First-principles data

Q: What does HSE06 on r2SCAN geometries give for an H atom (neighbours Zn at 1.67 Å (which has 3 O), Zn at 1.74 Å (3 O); nearest O at 2.83 and 2.88 Å) at an O vacancy holding one H (charge +1; as H on metal; the missing O was bonded to 1 Ga and 3 Zn; nearest metals Zn at 1.8 Å, Zn at 1.9 Å, Zn at 2.3 Å, Ga at 2.8 Å and Zn at 3.3 Å) in amorphous indium gallium zinc oxide with an atomic ratio of In:Ga:Zn = 1:3:6 (remark: such values missed their lab check, which had only other elements; a learned potential made the glass)?
A: The ²H C_Q is 0.050 MHz and the ηQ is 0.71.

Task: estimate the HSE06 on r2SCAN geometries result for an H atom (of a hydroxyl; nearest O at 0.985 and 1.86 Å; its O has Zn at 1.96 Å (which has 4 O), In at 2.11 Å (6 O)) at an O vacancy holding two H (charge +2; as one H on metal and a hydroxyl; the missing O was bonded to 2 Ga and 1 Zn; nearest metals Ga at 1.7 Å, Zn at 1.9 Å, Ga at 2.5 Å, Ga at 3.1 Å and In at 3.5 Å) in amorphous indium gallium zinc oxide with an atomic ratio of In:Ga:Zn = 1:3:2 (remark: such values missed their lab check, which had only other elements; a learned potential made the glass).
Answer: ²H C_Q 0.235 MHz and ηQ 0.06

Q: What does DFT (r2SCAN) give for an H atom (neighbours In at 1.73 Å (which has 4 O), In at 2.00 Å (5 O); nearest O at 2.32 and 2.75 Å) at interstitial H (charge -1; as H on metal; nearest metals In at 1.7 Å, In at 2.0 Å, In at 3.0 Å, In at 3.1 Å and In at 3.1 Å) in amorphous In2O3 (remark: such values missed their lab check, which had only other elements; a learned potential made the glass; usually not the lowest form at this charge; includes a lasting rearrangement of the glass)?
A: The ²H C_Q is 0.070 MHz and the ηQ is 0.26.

Q: What does DFT (r2SCAN) give for an H atom (neighbours Zn at 1.71 Å (which has 4 O), Zn at 1.80 Å (4 O); nearest O at 2.58 and 2.69 Å) at an O vacancy holding two H (charge 0; as two H on metals; the missing O was bonded to 2 In, 1 Ga and 1 Zn; nearest metals Ga at 2.1 Å, In at 2.2 Å, Zn at 2.3 Å, In at 2.5 Å and Zn at 3.2 Å) in non-crystalline InGaZnO4 (remark: such values missed their lab check, which had only other elements; a learned potential made the glass; the sign means little, as η is near 1)?
A: The ²H C_Q is -0.031 MHz and the ηQ is 0.98.

Q: What does HSE06 on r2SCAN geometries give for an H atom (neighbours Zn at 1.79 Å (which has 3 O), In at 1.98 Å (5 O), In at 2.02 Å (5 O); nearest O at 2.46 and 2.47 Å; H at 2.19 Å) at an O vacancy holding two H (charge 0; as two H on metals; the missing O was bonded to 3 In and 1 Zn; nearest metals Zn at 1.9 Å, In at 2.1 Å, In at 2.2 Å, In at 2.7 Å and Zn at 3.2 Å) in In-Zn-O in the amorphous phase (In:Zn at. ratio 1:1) (remark: such values missed their lab check, which had only other elements; a learned potential made the glass; the sign means little, as η is near 1)?
A: The ²H C_Q is 0.041 MHz and the ηQ is 0.93.

Q: What does DFT (r2SCAN) give for an H atom (of a hydroxyl; nearest O at 1.001 and 1.61 Å; its O has Zn at 1.94 Å (which has 4 O), Ga at 2.14 Å (5 O), In at 2.25 Å (4 O)) at interstitial H (charge -1; as a hydroxyl; nearest metals Zn at 2.4 Å, Ga at 2.5 Å, Ga at 2.6 Å, In at 2.8 Å and Ga at 2.8 Å) in amorphous indium gallium zinc oxide with an atomic ratio of In:Ga:Zn = 2:1:2 (remark: such values missed their lab check, which had only other elements; a learned potential made the glass; the structure isn't a minimum in HSE06; it may ionize in a larger cell; metals trap two of the electrons, and in HSE06 such forms are almost never as stable as charge +1; includes a lasting rearrangement of the glass)?
A: The ²H C_Q is 0.186 MHz and the ηQ is 0.04.

Task: estimate the LAK on r2SCAN geometries result for an H atom (neighbours In at 1.76 Å (which has 5 O), Zn at 1.90 Å (3 O); nearest O at 2.60 and 2.82 Å; H at 2.15 Å) at an O vacancy holding two H (charge 0; as two H on metals; the missing O was bonded to 2 In and 2 Zn; nearest metals Zn at 1.8 Å, In at 2.2 Å, In at 2.4 Å, Zn at 3.0 Å and Ga at 3.4 Å) in amorphous In-Ga-Zn oxide (In:Ga:Zn = 1:1:2) (remark: such values missed their lab check, which had only other elements; a learned potential made the glass).
Answer: ²H C_Q 0.072 MHz and ηQ 0.08

Task: estimate the DFT (r2SCAN) result for an H atom (neighbours Zn at 1.58 Å (which has 3 O); nearest O at 2.48 and 2.55 Å) at interstitial H (charge -1; as H on metal; nearest metals Zn at 1.6 Å, Ga at 2.2 Å, Ga at 2.4 Å, Ga at 2.9 Å and Ga at 3.0 Å) in Ga-Zn-O in the amorphous phase (Ga:Zn at. ratio 1:1) (remark: such values missed their lab check, which had only other elements; a learned potential made the glass; usually not the lowest form at this charge).
Answer: ²H C_Q 0.066 MHz and ηQ 0.24